| Formula | Space group | Theory | Remark | Formation energy [eV per atom] | lab value |
|---|---|---|---|---|---|
| cubic perovskite CsCdF3 | Pm-3m | PBEsol | - | -2.46 | - |
| B2Ba2MgO6 | R-3m, #166 | r2SCAN | - | -3.06 | - |
| Ca4ZnCu5In2 | Amm2 | r2SCAN+D3(BJ) | doubtful: it includes the strain energy of another functional's geometry | -0.22 | - |
| Al4CoPt2Rh | Cmmm, #65 | r2SCAN | - | -0.92 | - |
| Mo2CrPdN | P4/mmm | HSE06 | doubtful: it includes the strain energy of another functional's geometry | -0.10 | - |
| Mo3Pt2 | P6_3/mmc, #194 | LDA | doubtful: it includes the strain energy of another functional's geometry | 0.58 | - |
| Zr3VGa2C2 | P-3m1 | PBEsol | - | -0.68 | - |
| LaF3 | P63/mmc | PBEsol | - | -4.16 | LaF3 (P-3c1): formation enthalpy -1732 kJ/mol, or -4.488 eV/atom |
| ordered CuAl0.5Ga0.5O2 | R-3m, #166 | GAM | - | -1.38 | - |
| AlGaGeLaZn | P4mm, #99 | PBEsol | - | -0.48 | - |
| Lu2Mg5Pr | I4/mmm, #139 | mBEEF | - | -0.09 | - |
| CoMn3V2 | R-3m, #166 | PBEsol | - | -0.14 | - |
| Te6TiW2 | P-6m2, #187 | HSE06 | doubtful: it includes the strain energy of another functional's geometry | -0.31 | - |
| Mo2ReS3Se3 | P3m1, #156 | LDA | doubtful: it includes the strain energy of another functional's geometry | -0.71 | - |
| AgKRbSb | P-6m2, #187 | r2SCAN | - | -0.38 | - |
| MnIrCoAl | P4/nmm | r2SCAN | - | -0.55 | - |